First-principles data

formula, case, method, remark, pairing energy (positive = bound) for Fermi level at the host's own trapped hole's level [eV]
monoclinic hafnium(IV) oxide, In_Hf-V_O complex, HSE06 hybrid DFT, the host may rearrange around In_Hf(+1), 0.44